At the r2SCAN level, monoclinic H8Mn3P2O12 (P2_1/c) (remark: not the ground state) shows a net magnetization of 0.60 μ_B/atom.
According to PBEsol+DMFT, monoclinic K2NiPbO4 (P2/m) has a maximum PM-phase persistent d-shell moment of 1.893 Bohr magnetons and a largest equal-time local magnetic moment of any d shell of 1.926 Bohr magnetons.
At the PET-OMat-S (machine-learned potential) level, rhombohedral CsNaTlBi (R3m) shows a softest optical mode frequency at q = 0 (negative if unstable) of 36.66 cm-1.
At the PET-OMat-S (machine-learned potential) level, orthorhombic Mo3Au5 (Cmmm) shows a bulk modulus K of 163 GPa.
At the PBEsol level, trigonal IrCo4Ni3 (P3m1) shows a transverse sound velocity v_t of the polycrystalline aggregate of 3.216 km/s and a Debye characteristic temperature from elastic data of 479.3 K.
At the LDA level, orthorhombic Hf2TiSiO8 (Cmm2) ((001)-plane biaxial strain: -3%) shows a CBM effective mass of 1.58 m₀.
According to r2SCAN+D3(BJ), tetragonal Ca2CrO3Br (P4/nmm) (remark: not the ground state) has a volume per atom of 15.1 Å^3/atom.
At the mBEEF level, orthorhombic MoSnTe4 (Cmc2_1) shows an average DOS within approximately ±0.4 eV of the Fermi level of 0.389 states/eV per atom, a spin polarization ratio near the Fermi energy of 2.78 % and a maximum site-projected spin moment of 1.086 Bohr magnetons.